Computed values

PET-OMAD-S (machine-learned potential) predicts that a substitutional bismuth impurity at the cadmium site (4-fold site) in NaCd4As3 in R-3m, #166 (1 in 16) has a substitution energy of 0.77 eV.
DFT-r2SCAN gives a substitutional lead impurity at the silicon site (next to 3 Ge and 1 Sn) in Sn5Ge4Si3 in P3m1, #156 (1 in 9) a substitution energy of -0.18 eV.
EV93 gives CsCuF3(100) surface in P4/mbm, #127 (12.9 Å film) a density of states within about 0.2 eV of the Fermi level of 0.156 states/eV per atom, a spin polarisation near the Fermi level of -9.27 % and a largest spin moment on one atom of 0.708 μB.
DFT-r2SCAN gives a substitutional bismuth impurity at the palladium site in kotulskite (PdTe) in P6_3/mmc, #194 (6.25% Bi) a density of states within about 0.4 eV of the Fermi level of 0.522 states/eV per atom.
DFT (LDA) predicts that BaNiCu2 in R3m, #160 (remark: doubtful: it includes the strain energy of another functional's geometry) has a formation energy of 0.00 eV/atom.
r²SCAN+D3(BJ)-ATM predicts that NbRuP(001) surface in Pnma, #62 (14.3 Å film) has a density of states within about 0.2 eV of the Fermi level of 0.519 states/eV per atom.
PET-MAD-S 1.6+D3(BJ) (machine-learned potential) gives an atomically thin sheet of Sn5S8Se2 in C2/m, #12 (2 layers) a cleavage energy of 0.32 J/m2.
DFT-HSE06 gives a neutral palladium-on-platinum antisite in PtPdSi in Pnma, #62 (24-atom cell, from the pure elements) (remark: doubtful: it includes the strain energy of another functional's geometry) a formation energy of 0.13 eV.
DFT-HSE06 predicts that SnPtO4(110) surface in I4_1md, #109 (9.3 Å film) has a surface energy of 1.67 J/m2.
rVV10 gives Fe5Ge3 in Im-3m a volume of 11.9 Å³/atom.
MACE-MPA-0 (machine-learned potential) predicts that V3Mo in Immm, #71 has a volume of 14.0 Å³/atom.
SG4 predicts that a neutral Mg vacancy (site 2 of 3) in Mg5Ag5Zn2 in C2/m (36-atom cell, from the pure elements) (remark: doubtful: it includes the strain energy of another functional's geometry) has a formation energy of 1.21 eV.
SevenNet-l3i5 (machine-learned potential) gives a neutral nickel-on-cobalt antisite (site 1 of 2) in Co3Ni4Cu in P2/m, #10 (32-atom cell, from the pure elements) a formation energy of -0.04 eV.
HSE06+D3 predicts that an atomically thin sheet of GaS2 in P-1, #2 (2 layers) has an ionization energy of 5.71 eV.
DFT-PBEsol predicts that the (100) surface of RuNi4Al5 in C2/m (11.8 Å film) has a surface energy of 2.14 J/m2.
DFT-r2SCAN gives a substitutional hafnium impurity at the scandium site in ScCoNiGa in F-43m, #216 (1 in 8) a lattice constant a of 6.001 Å, a mean distance from the doped site to its 8 nearest neighbours of 2.591 Å and a change in volume per atom of 0.310 %.